Simulation summary

At the r2SCAN level, ZrSnSSe3 (space group P3m1, no. 156) (-1% biaxial strain parallel to (0001)) shows a theoretical band gap of 0.62 eV. According to HSE06, a freestanding sheet of SnS2 has a theoretical band gap of 2.37 eV. At the LAK level, Mg3Zn3S5Se (space group P3m1, no. 156) (uniaxial strain ε = -0.75% along [11-20]) shows a theoretical band gap of 2.78 eV. Measurements on SrTiO3 (perovskite, Pm-3m) at ambient pressure find a band gap of 3.1 eV (indirect). At the r2SCAN level, cubic SrTiO3 (7.5 GPa) shows a theoretical band gap of 2.32 eV.